ordered ZnS0.25Se0.5Te0.25 [I-4, tetragonal] | PET-OMat-S (machine-learned potential) | heat of formation: -0.65 eV/atom
InSb2GaAlAs5 [Cm] | MACE-MPA-0 (machine-learned potential) | heat of formation: -0.06 eV/atom
SnInS3 [P-31m, trigonal] | BEEF-vdW | heat of formation: -0.40 eV/atom
SbB3P2As2 [P3m1, trigonal] | hybrid DFT (HSE06) | heat of formation: -0.13 eV/atom
Cs2SeF2Br3Cl [Fmm2, orthorhombic] | r²SCAN+D3(BJ)-ATM | heat of formation: -1.65 eV/atom
Ni2Mn [Fd-3m, cubic] | DFT (LDA) (remark: not the ground state) | heat of formation: 0.18 eV/atom
Au2PtY [P4/mmm, tetragonal] | hybrid DFT (HSE06) | heat of formation: -0.71 eV/atom
Zn3BeSSe3 [P3m1, trigonal] | hybrid DFT (HSE06) (remark: doubtful: it includes the strain energy of another functional's geometry) | heat of formation: -0.87 eV/atom
HfTe [I41md, tetragonal] | DFT (PBEsol) | heat of formation: -0.72 eV/atom
V2TiTa3C6 [P4mm, tetragonal] | r²SCAN+SOC | heat of formation: -0.72 eV/atom
KGeSb [P3m1, trigonal] | SCAN | heat of formation: -0.30 eV/atom
As2O2Se [I4/mmm] | BEEF-vdW | heat of formation: -0.46 eV/atom
Sn2Pb3Si3 [Amm2] | DFT (LDA) | heat of formation: 0.27 eV/atom
K3ClI2 [P-3m1, trigonal] | DFT (PBEsol) | heat of formation: -1.74 eV/atom
CoWZrSi2 [I-4m2, tetragonal] | BEEF-vdW | heat of formation: -0.34 eV/atom
Cu3RbO2 [P-3m1, trigonal] | hybrid DFT (HSE06) | heat of formation: -0.78 eV/atom